DFT results

monoclinic BiPbO2F (P21/m), neutral vacant O site (next to 1 Bi and 3 Pb), 30-atom supercell by M05-2X => calculated gap between filled and empty levels 3.084 eV
ZrWMoS6, neutral S vacancy (next to 1 Mo and 2 Zr) in a sheet, 27-atom cell by DFT-r2SCAN => height between the outermost atoms 3.254 Å, mean outward shift of the defect site's first shell of neighbours 0.148 Å, largest shift of a host atom 0.294 Å
Ga8N3P3Sb2 (Pm), neutral Ga-on-Sb antisite (site 1 of 2), 32-atom cell, from the pure elements by DFT-HSE06 (remark: doubtful: it includes the strain energy of another functional's geometry) => defect formation energy 0.76 eV
orthorhombic NiNbB2 (Pnma) by DFT-PBEsol => density of states within about 0.4 eV of the Fermi level 0.381 states/eV per atom
triclinic Sn2VBaF8 (P-1), (110)-oriented surface, 10.4 Å thick layer by HISS (remark: doubtful: the run may have ended in a false, metastable or unconverged electronic or spin state) => net moment 0.19 μB per atom
monoclinic VNbO5 (P21/m) by DFT-r2SCAN => volume 13.1 Å³ per atom
Ca5PdAg4 (P4/mmm), (101) surface, 14.1 Å film by DFT-HSE06 (remark: doubtful: it includes the strain energy of another functional's geometry) => surface energy 0.71 J/m²
hexagonal SnIrNp (P-62m), (10-10)-oriented surface, 6.3 Å thick layer by DFT (LDA) => density of states within about 0.2 eV of the Fermi level 3.232 states/eV per atom, spin polarisation near the Fermi level 77.19 %, largest spin moment on one atom 3.493 μB